Computed values

Ruddlesden–Popper Sr3Ti2O7, S-on-O substitution (S(O)) (site 1 of 3), site fraction 1/28
functional: HISS
calculated largest energy gap near the Fermi level: 3.456 eV
calculated electronic gap between occupied and empty levels: 3.456 eV
lab value: undoped Sr3Ti2O7 (layered perovskite, I4/mmm): band gap = 3.2 eV

Ba2PbBr3I3 in P-62m
functional: r2SCAN-L
V/N: 35.6 Å³/atom

trigonal ordered GaAs0.5Sb0.5 in P3m1, No. 156, Ge-on-Ga substitution (Ge(Ga)) (next to 4 Sb), site fraction 1/16
functional: GGA-PBEsol
remark: doubtful
substitution energy: 0.83 eV

Li2SnF6 in P42/mnm, (001) surface, 18.4 Å film
functional: LAK
VBM depth below vacuum: 9.22 eV

tetragonal Zr5RhZn4 in P4/mmm, No. 123
functional: GGA-PBEsol
electronic density of states near the Fermi level (within about 0.4 eV): 0.597 states/eV per atom

tetragonal ZrNiSi in I4/mmm, No. 139
functional: r2SCAN+rVV10
electronic density of states near the Fermi level (within about 0.2 eV): 0.641 states/eV per atom

Ni5In in Cmmm, (100) surface, 3.6 Å film
functional: AM05
calculated bandgap: 0.00 eV

famatinite Cu3SbS4 in I-42m, No. 121
functional: r2SCAN+SOC
electronic density of states near the Fermi level (within about 0.4 eV): 0.242 states/eV per atom

monoclinic CrFeSb4 (1 1 0) surface in P2/m, No. 10, 5.5-Å-thick slab
functional: GGA-PBEsol
electronic density of states near the Fermi level (within about 0.2 eV): 0.496 states/eV per atom
spin polarisation near the Fermi level: 1.62 %
highest spin moment of any atom: 1.640 μ_B

orthorhombic Mn8Ga3Ge in Amm2, No. 38
functional: GGA-PBEsol
formation energy per atom: 0.03 eV atom⁻¹

NbWTi2O8 in Pmmm
functional: r²SCAN
electronic density of states near the Fermi level (within about 0.4 eV): 0.535 states/eV per atom

RuNiCu9Al in P3m1, neutral Cu vacancy (next to 8 Cu), 36-atom cell
functional: r²SCAN
electronic density of states near the Fermi level (within about 0.4 eV): 0.628 states/eV per atom